First-principles data

* Rb5CuBiP (R3m): DFT-r2SCAN hole effective mass (harmonic mean over directions) 1.262 m_0
* NbRu₅CoAl₅ (I-4m2), 6 GPa: TASK N(E) within ~0.4 eV of EF 0.481 states/eV per atom
* Cu₄Zn₂SiGeS₈ (C2), under uniaxial strain of +2% in the [010] direction: MACE-MPA-0 (machine-learned potential) elastic strain energy 1.204 meV per atom, σ_uniaxial (tensile > 0) 1.023 GPa
* ZnSe (P4₂/mnm): DFT-PBEsol hole effective mass (harmonic mean over directions) 0.286 m_0 [measured: ZnSe (zincblende, F-43m): hole mass = 0.6 m_e]
* SrYKSe₃ (Cmcm): DFT-PBEsol (remark: doubtful: the cell's symmetry or starting geometry may have kept it from a lower structure) computed Eg 1.8 eV
* RbNaMnH6 (F-43m): TASK (remark: doubtful) hole effective mass (harmonic mean over directions) 3.671 m_0
* IrCu6 (R-3m): SevenNet-l3i5 (machine-learned potential) (remark: without LO-TO splitting) highest optical phonon frequency at Γ 274 cm-1
* HfZrCo₄ (F-43m): DFT-HSE06 N(E) within ~0.2 eV of EF 0.736 states/eV per atom